Calculated properties

Calculations on Sc2RhAl intermetallic in Fm-3m with r2SCAN yield an imaginary part of the dielectric constant due to interband transitions at 3 eV of 14 and an imaginary part of the dielectric constant due to interband transitions at 5 eV of 9.8. Calculations on CaNiSn intermetallic in P21/c with r2SCAN yield a Fermi-level DOS including spin-orbit effects of 0.32 per eV per atom.